compound & symmetry & lab value & functional & result \\
\hline
Ni2AuAl & Pmmn, No. 59 & - & r²SCAN & worst-axis resistivity scaling figure of merit ρ_0 × λ 14.7 ×10⁻¹⁶ Ω m² \\
Pb2Cd(BO3)2 & C2/m, No. 12 & - & r²SCAN & hull distance 44 meV/atom; cohesive energy per atom 5.17 eV/atom; crystallographic density D_x 7.55 g/cm³; formation energy with SOC -1.819 eV/atom \\
Hg2PaF6 & P-31m, No. 162 & - & r²SCAN & mean net atomic charge of Hg from Bader analysis 0.46 e; mean net atomic charge of Pa from Bader analysis 3.28 e; mean net atomic charge of F from Bader analysis -0.70 e \\
Hf2MnCu & P4/mmm & - & r²SCAN & closest Hf–Cu contact distance 2.80 angstrom; closest Hf–Mn contact distance 2.85 angstrom \\
NpSn3 & Pm-3m, No. 221 & - & r²SCAN & density of electronic states at ε_F 0.60 per eV per atom \\
LiCeBr5 & C2/c, No. 15 & - & r²SCAN+rVV10 & valence-band separation E_v1 − E_v2 0.01 eV \\
PrRhSi2 & Cmcm, No. 63 & - & r²SCAN & Pr 5d PDOS at E_F (states/eV/Pr atom) 0.60; Rh 4d PDOS at E_F (states/eV/Rh atom) 0.37; Si 3p PDOS at E_F (states/eV/Si atom) 0.28 \\
BIT & Pc, No. 7 & Bi4Ti3O12 (phase not stated): band gap = 3.1 eV & GW (G0W0@r²SCAN) & computed energy gap 4.04 eV \\
Rb3La2CeO6 & C2/m, No. 12 & - & r²SCAN+U & electron density-of-states effective mass 1.0 m_0; effective density of states at the conduction band edge at 300 K 2.7e+19 per cm³; energy separation to the next conduction band of the same spin 0.60 eV; opposite-spin CB edge relative to the overall CB minimum 0.05 eV; valence-band density-of-states effective mass 19 m_0; effective valence band density of states (300 K) 2.1e+21 per cm³ \\
CaY3Rh4 & P4/mmm, No. 123 & - & r²SCAN & electric field gradient V_zz at Ca -0.14 ×10²¹ V/m²; EFG asymmetry (Ca) 0.00; Ca quadrupolar coupling magnitude 0.138 MHz; highest Ca NQR frequency 0.030 MHz; electric field gradient V_zz at Rh 0.98 ×10²¹ V/m²; EFG asymmetry (Rh) 0.89 \\
YBiCu2O2S2 & P4mm, No. 99 & - & r²SCAN & mean net atomic charge of Y from Bader analysis 2.17 e; mean net atomic charge of Bi from Bader analysis 1.85 e; mean net atomic charge of Cu from Bader analysis 0.44 e; mean net atomic charge of O from Bader analysis -1.33 e; mean net atomic charge of S from Bader analysis -1.12 e \\
FrF5 & C2/c, No. 15 & - & r²SCAN & electric field gradient V_zz at Fr -11.8 ×10²¹ V/m²; EFG asymmetry (Fr) 0.73 \\